cadmium mercury zinc sulfide (CdHg2Zn3S6) (space group P3m1), point defect In_Zn (site 1 of 3), 1 of 12 replaced by r2SCAN+SOC (remark: doubtful) => substitution energy 1.1 eV
2H-GaP, point defect Ti_Ga, 1 of 18 replaced by HSE06 (remark: doubtful: it includes the strain energy of another functional's geometry) => substitution energy 0.5 eV
intermetallic Mg3HfAu4 (space group P4/mmm), point defect Ag_Mg (site 1 of 2), 1 of 12 replaced by mBEEF (remark: doubtful: it includes the strain energy of another functional's geometry) => substitution energy 1.3 eV
Sc5S6 (space group C2/m), Y substituting for Sc (site 3 of 3), 1 in 15 by GAM => substitution energy -0.2 eV
copper mercury tin telluride (Cu2HgSnTe4) (space group I-42m), point defect Si_Cu, 1 of 8 replaced by MACE-MPA-0 (machine-learned potential) => substitution energy 1.5 eV
Zr5NbC5 (space group C2/m), Mo substituting for Zr (site 1 of 3), 1 in 15 by PET-OMAD-S (machine-learned potential) => substitution energy 1.1 eV
cubic antiperovskite Ca3GeO (space group Pm-3m), point defect Cu_Ca, 1 of 21 replaced by PET-OMat-S (machine-learned potential) => substitution energy 2.5 eV
AgNCO (space group P2_1/m), point defect Ca_Ag, 1 of 8 replaced by r2SCAN+rVV10 (remark: doubtful: it includes the strain energy of another functional's geometry) => substitution energy -3.8 eV